| Crystal | Symmetry | Case | Method | Remark | Result |
|---|---|---|---|---|---|
| monoclinic hafnium(IV) oxide | P2$_1$/c, No. 14 | Sn substitutional on Hf complexed with an interstitial N atom, charge +1, C1 symmetry, atom: the defect's N, with 2 O and 2 Hf as neighbours | r²SCAN | - | on-site IFC along the stiffest principal axis (rest of the lattice fixed) 26.8 eV/Å²; middle eigenvalue of the on-site force-constant matrix with all other atoms held fixed 17.6 eV/Å²; smallest eigenvalue of the on-site force-constant matrix with all other atoms held fixed 13.4 eV/Å² |
| MeOH adsorbed on α-cristobalite SiO2(101) with 4.9 single silanols per nm² | - | coverage 0.61 × 10¹⁴ cm⁻², molecular state | CCSD(T)-corrected RPA+rSE//r2SCAN+rVV10 | this method missed its lab check | adsorption energy, defined as E(adsorbate/surface) − E(surface) − E(free adsorbate) -0.77 eV |
| the gas-phase ion-pair formation e⁻ + BH2I → BH2⁺ + I⁻ + e⁻ | - | - | r2SCAN-D4//ωB97X-D3(BJ) | not checked against measurements | thermodynamic threshold energy at 0 K 9.18 eV |
| IGZO | R3m, No. 160 | Au substitutional on Zn | r2SCAN with HSE06 band edges | spin-orbit coupling matters here, and is left out; less sure for a partly filled d or f shell; the host's gap may be too narrow; this method missed its lab check | (2+/1+) CTL above the VBM 0.68 eV; (2+/1+) CTL below the CBM 2.34 eV; (1+/0) CTL above the VBM 2.04 eV; donor ionization energy (1+/0) 0.98 eV; acceptor ionization energy (0/1−) 2.43 eV; (0/1−) CTL below the CBM 0.60 eV |
| baddeleyite (zirconium(IV) oxide) | - | Ta substitutional on Zr | r²SCAN | - | number of unpaired electrons (q = +1) 0.0; number of unpaired electrons (q = 0) 1 |
| amorphous phase of In-Ga-Zn-O with 1:1:2 cation stoichiometry | - | Ga atom (neighbours O at 1.88, 1.91, 1.97, 2.00 and 2.15 Å; nearest metal Zn at 2.89 Å), defect-free, melt-quenched sample 3 | r2SCAN ΔSCF | not checked against measurements; a learned potential made the glass | core-electron binding energy shift ΔCEBE of Ga 2p from the Ga mean in the defect-free film 0.42 eV |
| gas-phase dissociative ionization e⁻ + GeHEt2 → GeEt2 + H⁺ + 2 e⁻ | - | - | r2SCAN-D4//ωB97X-D3(BJ) | not checked against measurements | thermodynamic threshold energy at 0 K 16.06 eV |
| fluorinated α-Al$_2$O$_3$(0001), θ(F) = 15.3 nm⁻² | - | ligand transfer F* + CCl4 → Cl* + CFCl3, which hands Cl to a top Al atom (originally bonded to 3 O and 3 F), in-plane supercell area: 1.37 nm2 | r2SCAN+rVV10 | a surface atom is also pulled from its site; the product has a lower form | new chlorine–aluminum bond length in the product 2.05 Å |
| the gas-phase dissociative ionization e⁻ + RhBr(CO) → RhBr + CO⁺ + 2 e⁻ | - | - | CCSD(T)//ωB97X-D3(BJ) | not checked against measurements | thermodynamic threshold energy at 0 K 15.87 eV |
| non-crystalline In-Ga oxide of metal composition In:Ga = 1:1 | - | O vacancy (charge +1; the missing O was bonded to 3 In and 1 Ga; nearest metals In at 2.1 Å, In at 2.2 Å, In at 2.5 Å, Ga at 3.2 Å and Ga at 3.2 Å) | r²SCAN | not checked against measurements; a learned potential made the glass; this form is never the stable one in HSE06 | overall ESR hyperfine broadening from In, Ga and H nuclei (standard deviation σ) 235.3 mT; standard deviation σ of the entire In, Ga and H hyperfine pattern in ESR after removing the nucleus with the largest contribution 93.7 mT; PR_spin (fraction of cell, ≈180 atoms) 0.064 |
| thermal ALD of Ru on Ru(0001) from Ru(cymene)(tmm), then HCHO | - | doses: 10 Pa for 2 s then 100 Pa for 10 s, with 5 s purges, cymene: p-cymene, tmm: trimethylenemethane | a mean-field microkinetic model on rev-vdW-DF2 (worse than guessing on published processes) | this model missed its lab check; the model has no sink for the precursor's carbon, so any that stays limits growth; no growth of Ru, with solid C favoured; that may be false, as this functional puts deposition too far uphill; not yet steady | net number of Ru atoms deposited per unit area per cycle at 100 °C 0.0053 atoms/nm² |
| bare Mo(110) | - | reaction SiMe(NMe2)3 → SiMe(NMe2)2* + NMe2* (SiMe(NMe2)3 = tris(dimethylamino)(methyl)silane), 1.12 nm² cell, gas at 10 Pa | transition-state theory on optB88-vdW//r2SCAN+rVV10 | r2SCAN+rVV10 missed its lab check on sticking probabilities; the saddle may be that of another motion | Arrhenius activation energy of the surface reaction starting from the adsorbed state at 250 °C 0.03 eV; common logarithm of the forward reaction rate coefficient (per second, from the adsorbed state) at 250 °C 12.5; log10 of the back-reaction rate constant in s⁻¹ at 250 °C -4.6; lg of the reactive collision probability at the surface at 250 °C 0.0 |
| β-Ga2O3 | C2/m | Y on Ga's site, octahedral Ga site, neutral | HSE06 | - | Y self-force constant along the softest principal axis 14.6 eV/Å²; intermediate principal value of the onsite force-constant tensor Φ$_{ii}$ of the yttrium atom 20.5 eV/Å²; on-site spring constant k$_{max}$ of yttrium in the direction of greatest stiffness 24.0 eV/Å² |
| W | Im-3m | step along [1-11] on the (110) surface, unreconstructed, one layer high, from the vicinal (6 5 -1) surface with terraces 14.2 Å wide, for the W atom with 12 neighbours within 3.28 Å | PBEsol | - | displacement u$_⊥$ from the bulk lattice site (normal to the vicinal plane, positive outwards) 0.06 Å; average relative bond-length change Δd/d$_{bulk}$ -0.1 %; occupied d-band center relative to the Fermi level -2.63 eV |
| gaseous C2Cl4 | - | name: tetrachloroethylene | B2GP-PLYP-D3(BJ)//ωB97X-D3(BJ) | not checked against measurements | vertical detachment energy (VDE) of the anion 2.84 eV |
| benzaldehyde adsorbed on Si(100)-(2×1), with one Cl on each dimer atom | - | coverage 0.85 per nm², reacted: its O on 1 Si, 1 of its C on 1 Si, inserted into a surface bond, and in the surface 1 Si-Si bond opened | ωB97M-V//r2SCAN+rVV10 | not checked against measurements; other products may be lower | reactive chemisorption energy, gas-phase reference (negative = exothermic) -1.25 eV |
| Al$_2$Ti | Cmmm, No. 65 | Ti vacancy, with lattice parameters ordered a < b | RPBE | the same calculation in r2SCAN missed its lab check on diffusion in compounds; uses lower magnetic states in which it wasn't relaxed | effective energy of formation of the defect at 300 °C, stoichiometric crystal 1.26 eV |
| aluminium nitride | - | As substitutional on Al | HSE06 | the host's gap may be too narrow | (2+/0) CTL above the VBM 3.26 eV; (2+/0) CTL below the CBM 2.33 eV; (0/2−) CTL above the VBM 4.55 eV; (0/2−) CTL below the CBM 1.04 eV |
| P-for-Al substitution at the Σ5 (310)[001] symmetric tilt grain boundary in RuAl of CsCl type | - | substitutional at an Al site 2.6 Å from the GB plane, one solute per 0.84 nm² | r²SCAN | not checked against measurements | energy change on moving the solute from a substitutional site in bulk RuAl to the segregation site 0.35 eV |
| polar orthorhombic (Pca21) Hf$_{0.5}$Zr$_{0.5}$O$_2$ with Ce on 6.25% of the cation sites | - | (111) film, in-plane biaxial strain -2%, a single quasi-random Hf$_{15}$Zr$_{15}$Ce$_2$O$_{64}$ configuration | LDA | not checked against measurements | unit-cell dimension a 5.162 Å; unit-cell dimension along the b axis 4.997 Å; unit-cell dimension along the c axis 5.019 Å |
| gas-phase reaction Nb(CH3O)5 → NbH(CH3O)4 + HCHO | - | - | RPBE//PBE0-D3(BJ) | not checked against measurements | molar reaction enthalpy at 298 K 163.0 kJ mol⁻¹ |
| bond scission of adsorbed CH3C(N)(O)N that gives CH3C(O)N* and N* on copper (111) | - | - | optB88-vdW//rev-vdW-DF2 | not checked against measurements | reaction energy at infinite separation of the adsorbed species -1.19 eV |
| GeS$_2$ glass | - | one H2 molecule, one amorphous cell, at the diffusion path's bottleneck, nearest atom 2.71 Å from its center in the gas-free matrix, minimum penetrant–matrix distance H–S 2.71 Å | transition-state theory on r2SCAN+rVV10 | not checked against measurements; a learned potential made the glass; uncertain by an order of magnitude or more; a real film may be far more permeable | log10 of that cell's dilute-gas permeability in mol/(m s Pa) at 25 °C -16.1; log10 of that cell's dilute-gas permeability in mol/(m s Pa) at 200 °C -15.0; log10 of that cell's dilute-gas permeability in mol/(m s Pa) at 400 °C -14.3 |
| reaction 3 [AlH(CH3)2]2(g) + 1/2 [ScBr3]2(g) → Al3Sc(s) + 3 Al(CH3)2Br(g) + 6 CH4(g) | - | - | RPBE//rev-vdW-DF2 | this method missed its lab check, putting depositions too far uphill | reaction energy (electronic) -2.63 eV; ΔG$_{rxn}$ (200 °C, each gas at 1 bar) -5.41 eV; ΔG$_{rxn}$ (300 °C, each gas at 1 bar) -6.04 eV; ΔG$_{rxn}$ (400 °C, each gas at 1 bar) -6.65 eV |